[PW91] HfTi4Se10 (P-3m1): average DOS within approximately ±0.4 eV of the Fermi level = 0.295 states/eV per atom